Simulation summary

formula, space group, case, functional, N–N bond length at the defect [Å], total spin moment m_spin [μ_B]
cubic Y₂O₃, Ia-3, "N_O-N_O complex, defect charge +1, C2 point symmetry", r²SCAN, 1.385, 1